DFT results

Q: What does PBEsol give for the (101) surface of Zr2Tc2C3 in C2/m?
A: The E_vac − EF is 3.93 eV.

Q: What does r2SCAN give for Ti4Nb3Al (211) in Im-3m, #229?
A: The E_vac − EF is 3.94 eV.

Q: What does PBEsol give for the (110) surface of B2 RhAl in Pm-3m?
A: The E_vac − EF is 4.96 eV.

Q: What does r2SCAN+rVV10 give for Sn3SbTe2 (105) in Immm, #71?
A: The E_vac − EF is 4.51 eV.

Q: What does r2SCAN give for V4NiB4 (101) in Immm, #71?
A: The E_vac − EF is 4.58 eV.

Task: estimate the r2SCAN result for La2ZnO2 (103) in I4/mmm, #139.
Answer: E_vac − EF 2.41 eV

Q: What does r2SCAN+rVV10 give for La2SbTe3 (001) in P-4m2, #115?
A: The E_vac − EF is 5.00 eV.

Task: estimate the r2SCAN result for ordered Zr0.25Ti0.75 (210) in Pmmn, #59.
Answer: E_vac − EF 3.61 eV